DFT-PBEsol run on In2PSb (space group P3m1) (remark: without LO-TO splitting) finished: highest zone-center phonon frequency = 296 cm⁻¹
MACE-MPA-0 (machine-learned potential) run on Cs2O6BrCl (space group Cm, no. 8) (remark: without LO-TO splitting) finished: highest zone-center phonon frequency = 921 cm⁻¹